Simulation summary

- 4H-SiC, hydrogen–oxygen defect pair (Hᵢ–O_C), 4H polytype, charge +1, C1 symmetry: RPBE at r²SCAN's lattice (remark: the structure may be metastable in r2SCAN) shortest H–Si bond length at the defect 1.525 Å, average distance between the defect O atom and 2 neighboring Si atoms 1.778 Å
- zincblende Si₀.₅Ge₀.₅, hydrogen–phosphorus defect pair (Hᵢ–P_Ge), an ordered alloy, charge 0, C3v symmetry: r²SCAN bond length r(H–Si) at the defect centre (64-site cell, one-point Brillouin-zone sampling) 1.540 Å, mean P–Si distance over 3 neighbors of the defect P atom in a 64-site cell with one k-point 2.316 Å, net μ_spin 0 Bohr magnetons
- zircon-type HfSiO₄, hydrogen–vacancy defect pair (Hᵢ–Va_O), charge +1, Cs symmetry: HSE06 at r²SCAN's lattice (remark: the H fills the vacancy) H-Si bond distance at the defect site 1.522 Å
- Si, hydrogen–vacancy defect pair (Hᵢ–Va_Si), charge 0, Cs symmetry: r²SCAN bond length r(H–Si) at the defect centre (64-site cell, one-point Brillouin-zone sampling) 1.491 Å, net μ_spin 1 Bohr magnetons